Computed values

| compound | symmetry | case | method | result |
|---|---|---|---|---|
| AlYIn2O6 | P3m1, no. 156 | at 9 GPa | PET-OMat-S (machine-learned potential) | volume 11.6 Å³/atom |
| La2YAlO6 | Pm | - | DFT (PBE) | electron effective mass 0.55 m_e |